Compound, Space group, Functional, Result
CaHfO3, P4mm, DFT-r2SCAN, electron mass (in the ab plane) 0.49 m_e; electron mass (along c) 1.4 m_e
Mg3NiSi3, C2/m, DFT-r2SCAN, permittivity at 633 nm (ε1) 8.0; permittivity at 633 nm (ε2) 16
Co3F8Li2, C2/m, r²SCAN+U, formation energy -2.56 eV per atom
Na3LiPu2S6, C2/m, DFT-r2SCAN, magnetisation 0.35 T
As2HfP2Ti3, P3m1, DFT-r2SCAN, permittivity at 633 nm (ε1) 1.7; permittivity at 633 nm (ε2) 21
Co5Ga4Ti, P4/mmm, DFT-r2SCAN, mean Bader charge (Ti) 1.37 e; mean Bader charge (Co) -0.49 e; mean Bader charge (Ga) 0.27 e
Fe2La2Mg, Cmmm, DFT-r2SCAN, volume 25.2 Å³ per atom
CuNi3P4Y2, P-4m2, DFT-r2SCAN, bulk modulus 145 GPa